DFT results

One impact of a neutral 15 eV Ar atom on initially bare Si(100), with buckled dimers (p(2×2)), after adding 13.5 F per nm² (incident along the normal, aimed at a point 0.1 Å from the highest atom, which is F, on a line that passes 0.10 Å from F 1.0 Å above the top and 1.01 Å from Si 0.2 Å below the top, slab at 0 K) was studied in r2SCAN molecular dynamics (remark: not checked against measurements; the total energy wasn't well conserved; one trajectory, not a mean), where its KE of reflected Ar equals 0.59 eV and its energy ratio E1/E0 of the scattered Ar projectile equals 3.9 %.
Within harmonic transition-state theory on rev-vdW-DF2, *NiCl₂ + *B → *NiCl + *BCl on Ni(111) (remark: this method missed its lab check on barriers; the saddle is only one stage's, and another may be higher; a lower path, on which other bonds change too, may exist; DFT didn't follow the whole path) is found to have a base-10 logarithm of the per-site forward rate constant in s⁻¹ at 200 °C and unit coverages of 7.3, a base-10 logarithm of the per-site forward rate constant in s⁻¹ at 300 °C and unit coverages of 8.2, a base-10 logarithm of the per-site forward rate constant in s⁻¹ at 400 °C and unit coverages of 8.8 and a log10 of the reverse rate constant in s⁻¹ at 300 °C, per site at unit coverages of 5.0.
Within optB88-vdW//rev-vdW-DF2, the reaction HCOOH* → HCO* + OH* on Ru(0001) precovered with 3.1 Me-amd per nm² (1.59 nm² cell, Me-amd: N,N'-dimethylacetamidinate) (remark: the same calculation in rev-vdW-DF2 missed its lab check on clean surfaces' barriers; an adsorbed state may be short-lived) is found to have a reverse barrier referenced to the products adsorbed separately of 0.98 eV.
Within r2SCAN+rVV10, the reaction ZnEt2 → ZnEt* + Et* (dissociative adsorption) on bare ZrO₂(1̄11) (monoclinic) (lateral cell size 1.33 nm²) (remark: the saddle may be that of another motion; charges from the smooth valence density) is found to have a Bader charge summed over the atoms from the gas phase, transition state of 0.10 e.
Within TASK, interstitial Ga near the interface of amorphous Al2O3 on amorphous InGaZn4O7 (1.0 Å into the amorphous InGaZn4O7 from interface 1, bonded to 5 O at charge +3, bonded to 3 O + 1 Zn at charge +1) (remark: one site in one model; a metastable level in HSE06; includes a wider rearrangement of the stack; the defect moves or rebonds away from this site; the same calculation in HSE06 missed its lab check) is found to have a (+2/+1) charge transition level above the a-InGaZn₄O₇ VBM of 1.38 eV.
Be_Ga-Be_Ga in wurtzite GaN (lowest-energy configuration for each charge state) was studied in DD-r2SCAN (remark: the pair may not be bound; not checked against measurements), where its Ω_rel for q = -2 with EF at the valence-band maximum equals -12.4 Å3, its V_rel (q = -2, EF = CBM) equals -24.4 Å3, its strain derivative of the defect formation energy, dE_f/dε, for biaxial tension in the (001) plane, q = -2, EF at the VBM equals 304 meV/%, its rate of change of the formation energy with uniaxial-stress tensile strain along [100], q = -2, Fermi energy at the valence band edge, lowest value over orientations equals 99 meV/% and its formation energy change per unit tensile strain under [100] uniaxial stress, highest value over orientations, q = -2, EF at the valence band maximum equals 104 meV/%.
An O atom (bonded to 1 In, 1 Ga and 2 Zn; 3.51 Å from the defect) at interstitial H (charge -1; as a hydroxyl; nearest metals Ga at 2.4 Å, Ga at 2.5 Å, In at 2.6 Å, In at 2.7 Å and Zn at 3.2 Å) in a-InGaZnO (In:Ga:Zn = 3:1:2) was studied in LAK on r2SCAN geometries (remark: such values missed their lab check; a learned potential made the glass; it may ionize in a larger cell; metals trap two of the electrons, and in HSE06 such forms are almost never as stable as charge +1), where its NQCC C_Q for ¹⁷O equals 1.63 MHz.
One impact of a neutral 35 eV Ar atom on bare MgO(100) (incident along the normal, aimed at a point 0.1 Å from the middle of the widest gap between the top atoms, on a line that passes 1.40 Å from O at the top and 1.45 Å from Mg at the top, slab at 0 K) was studied in r2SCAN molecular dynamics (remark: one trajectory, not a mean), where its largest depth attained by Ar along the inward normal from the uppermost host atom (negative above it) equals 0.73 Å, its nearest approach of the impinging particle to any magnesium atom equals 1.73 Å and its nearest approach of the impinging particle to any oxygen atom equals 1.81 Å.